Computed values

tetragonal Ge(CN2)2 in #118 by HSE06 hybrid DFT -> calculated minimum direct band gap 5.60 eV, calculated E_g (with SOC) 5.27 eV
cubic Sb4Si3O12 in #220 by HSE06 hybrid DFT -> calculated minimum direct band gap 5.39 eV, calculated E_g (with SOC) 5.31 eV
orthorhombic Ba3Ag2O5 in #61 by HSE06 hybrid DFT -> calculated minimum direct band gap 1.95 eV, ρ 6.61 g/cm3, energy above the convex hull of competing phases 40 meV atom⁻¹
WSb6O12 in R-3 by HSE06 hybrid DFT -> calculated minimum direct band gap 3.59 eV, calculated E_g (with SOC) 3.43 eV
KTcO4 in Pbcn by HSE06 hybrid DFT -> calculated minimum direct band gap 4.75 eV
tetragonal GeMo2O6 in #136 by HSE06 hybrid DFT -> calculated minimum direct band gap 1.00 eV
Nd2CuO4-type La2PdO4 by HSE06 hybrid DFT -> calculated minimum direct band gap 1.34 eV
CuVO4 in Imma by r2SCAN meta-GGA -> calculated minimum direct band gap 0.88 eV